Simulation summary

Cd4S2SeTe in P4mm by LDA -> formation energy -0.4 eV/atom
CaAu4P2 in R-3m by PBEsol -> density of states within about 0.2 eV of the Fermi level 0.206 states/eV per atom, shear modulus (Hill average) 16.06 GPa, Young's modulus (Hill average) 45.51 GPa, elastic constant C11 141.9 GPa, elastic constant C12 119.1 GPa, elastic constant C13 61.18 GPa
HfMo3S6Te2 in P3m1 by r2SCAN+D3(BJ) -> lattice constant a 3.348 Å, lattice constant c 25.38 Å, density 6.159 g/cm³, mean distance to the nearest neighbour 2.496 Å
TaAu in Cmme by MACE-MPA-0 (machine-learned potential) -> volume 18 Å³/atom
In2AlP3 in P-3m1, -1% biaxial strain in the (0001) plane by PBEsol -> density of states within about 0.2 eV of the Fermi level 0.476 states/eV per atom, Drude plasma energy (mean over directions) 5.550 eV, Drude plasma energy (in the basal plane) 5.496 eV, Drude plasma energy (along c) 5.658 eV, resistivity times mean free path, ρλ (mean over directions) 11.75 10⁻¹⁶ Ω m², resistivity times mean free path, ρλ (in the basal plane) 11.89 10⁻¹⁶ Ω m²
Zr3Ru6Sn2Ge in Immm by HSE06 -> highest zone-centre vibration of the computed cell 257.3 cm⁻¹, energy of mixing from ZrRu2Sn and ZrRu2Ge in the Fm-3m structure 10.89 meV/atom
ZrPdIn5 in P4/mmm by HSE03 -> density of states within about 0.2 eV of the Fermi level 0.329 states/eV per atom
Sc2GeSe in R-3m by SCAN -> density of states within about 0.2 eV of the Fermi level 0.170 states/eV per atom, mean Fermi velocity 5.583 10⁵ m/s
MnPtO4 in I4_1md by LDA (remark: not the ground state) -> density of states within about 0.4 eV of the Fermi level 0.479 states/eV per atom, spin polarisation near the Fermi level 15.61 %, largest spin moment on one atom 2.312 μB
V5Pb in Cmmm by LDA -> density of states within about 0.2 eV of the Fermi level 0.938 states/eV per atom
L21 MnFe2Ga by RPA@PBEsol (remark: not the ground state; doubtful: it includes the strain energy of another functional's geometry) -> formation energy -0.1 eV/atom
La2O3 in Pbcn by HSE06 -> computed band gap 5.4 eV [expt.: La2O3 (P-3m1): band gap = 6.0 eV (approximate)]
TiNb3B4 in Pmm2 by PET-OMAD-S (machine-learned potential) -> shear modulus (Hill average) 171.8 GPa, Young's modulus (Hill average) 409.1 GPa, Poisson's ratio (Hill average) 0.190, longitudinal speed of sound in a polycrystal 8.029 km/s, transverse speed of sound in a polycrystal 4.965 km/s, elastic Debye temperature 732.7 K
Ti6O in P-31m, +2% uniaxial strain along [11-20] by mBEEF -> density of states within about 0.2 eV of the Fermi level 0.702 states/eV per atom, energy relative to the unstrained cell 3.130 meV/atom, uniaxial stress, positive in tension 3.472 GPa
LiCaP in P-6m2 by mTASK -> hole mass (harmonic mean over directions) 0.820 m_e
MgHfRuAu in F-43m by rSCAN -> volume 17 Å³/atom
orthorhombic SrF2 by r²SCAN (remark: without LO-TO splitting) -> highest zone-center phonon 377 cm-1 [expt.: SrF2 (fluorite, Fm-3m): highest zone-centre phonon = 383 cm⁻¹ (300 K)]
Y2CuZnSb2O2 in P-4m2 by BEEF-vdW -> volume 20 Å³/atom
In5N2AsSb2 in Cm by PET-MAD-S 1.6 (machine-learned potential) (remark: without LO-TO splitting) -> highest zone-center phonon 506 cm-1
MgLaSn in P6_3/mmc by optB88-vdW -> computed band gap 0.0 eV
KNaIn2Si2 in P4mm by PET-OMat-S (machine-learned potential) -> bulk modulus 26 GPa
AgAl3 in Pmmm by PBEsol -> electron-phonon coupling constant λ 0.462, electrons' mean free path at 300 K 13.42 nm
CoNi2Cu in P4/mmm, on the lattice of CoPt2Cu by HSE12s -> computed band gap 0.0 eV
Mg2ScNbO6 in C2/m by PBEsol (remark: doubtful: two programs disagree under PBEsol) -> lowest optical phonon at the zone centre (negative if imaginary) 35.96 cm⁻¹
Sr2HfO4 in Pbam by evGW0@r2SCAN -> computed smallest direct gap 5.324 eV
RbAlSiO4 in I-4 by revTPSS -> formation energy -2.8 eV/atom
AgPS in Pnma by PET-OMat-S (machine-learned potential) -> volume 21 Å³/atom
KLi2Bi in Pmmn by PET-OMAD-S+D3(BJ) (machine-learned potential) -> lowest optical phonon at the zone centre (negative if imaginary) 42.70 cm⁻¹, mean lattice thermal conductivity at 300 K 1.918 W/(m K), mean lattice thermal conductivity at 300 K with a single isotope of each element 1.928 W/(m K)
CaCrMnP2 in I-4m2 by PBEsol -> density of states within about 0.2 eV of the Fermi level 0.576 states/eV per atom, spin polarisation near the Fermi level -2.19 %, largest spin moment on one atom 1.638 μB
1T-NbTe2, +2.25% uniaxial strain along [11-20] by vdW-DF-C09 -> density of states within about 0.2 eV of the Fermi level 0.695 states/eV per atom, mean Fermi velocity 4.210 10⁵ m/s, energy relative to the unstrained cell 3.829 meV/atom, uniaxial stress, positive in tension 2.120 GPa
Mg6Pd2Zn in P-3m1 by HSE06 -> density of states within about 0.2 eV of the Fermi level 0.255 states/eV per atom
ZrVSi in P4/nmm, on the lattice of NbVSi by PBEsol+SOC -> density of states within about 0.2 eV of the Fermi level 0.444 states/eV per atom